Simulation summary

PBEsol gives Ag substituting for Zn (site 3 of 3) in Ca2Zn4AlGe3 [P-4m2] (1 in 16) an energy of substitution of -0.06 eV.
r2SCAN predicts that TaNb$_{2}$VO$_{8}$ [Imm2] (remark: not the ground state) has a magnetization M of 0.33 μB/atom.
r2SCAN predicts that a Ta atom occupying a Zr lattice site in PtZr$_{4}$Si [P4/mcc] (Ta doping level: 12.5%) has a density of states N(E) averaged over approximately E$_{F}$ ± 0.4 eV of 0.827 states/eV per atom.
LDA predicts that a P atom occupying a S lattice site in Pd$_{3}$CaS$_{4}$ [Pm$\bar{3}$n] (1 of 16 replaced) (remark: doubtful: the moment doesn't fit the electron count, so bands are partly filled on this k-mesh) has a computed E$_{gap}$ (HOMO-LUMO) of 0.000 eV.
LDA gives the (010) surface of Au3Sn2 [Fdd2] (10.4 Å film) a computed bandgap of 0.00 eV.
PBEsol predicts that the (100) facet of PtRh$_{2}$Fe [I$\bar{4}$m2] (slab thickness = 7.6 Å) has a density of states N(E) averaged over approximately E$_{F}$ ± 0.2 eV of 1.267 states/eV per atom, a spin polarization near E$_{F}$ of -3.43 % and a largest atomic spin magnetic moment of 3.071 μB.
AM05 predicts that the (100) facet of Ag$_{2}$NaCl$_{3}$ [I4/mmm] (slab thickness = 9.7 Å) has a computed bandgap of 1.66 eV.
r2SCAN gives the (100) surface of LaAu2GaSn [P4/nmm] (9.1 Å film) a density of states N(E) averaged over approximately E$_{F}$ ± 0.2 eV of 0.572 states/eV per atom.
r2SCAN gives the (110) surface of Sr2Ru3O8 [C2/m] (16.2 Å film) a magnetization M of 0.36 μB/atom.
HSEsol gives the (11$\bar{2}$0) facet of TlYSeTe [P$\bar{6}$m2] (slab thickness = 6.3 Å) (remark: doubtful: it includes the strain energy of another functional's geometry) a γ$_{surf}$ of 0.59 J/m^2.
LDA gives O substituting for N in Sc3SnCN [P-3m1] (1 in 6) a density of states N(E) averaged over approximately E$_{F}$ ± 0.4 eV of 0.350 states/eV per atom.
HSE06 gives Se substituting for P in KMoPO5Cl [P4/nmm] (1 in 4) a computed E$_{gap}$ (HOMO-LUMO) of 2.478 eV and a net spin magnetisation per cell of 3 μB.
r2SCAN predicts that the (10$\bar{1}$0) facet of GaInO$_{2}$ [R$\bar{3}$m] (slab thickness = 5.2 Å) has a computed bandgap of 0.00 eV.
r2SCAN gives Hg2OS [I-42d] a bulk elastic modulus of 75 GPa.
r2SCAN predicts that Ag2SbAlS4 [P1] has a computed widest gap in the density of states around E$_{F}$ of 1.334 eV and a computed E$_{gap}$ (HOMO-LUMO) of 1.334 eV.
r2SCAN predicts that an In atom occupying a Mg lattice site in wurtzite-derived Mg$_{2}$PN$_{3}$ (1 of 16 replaced) has a net spin magnetisation per cell of 1 μB and a largest atomic spin magnetic moment of 0.169 μB.